{"formula": "WRu2Pt", "sg": "P4/mmm", "case": "neutral Pt vacancy, 32-atom cell", "xc": "DFT-PBEsol", "mean density of states in a window of roughly ±0.4 eV centred on EF [states/eV per atom]": 0.662}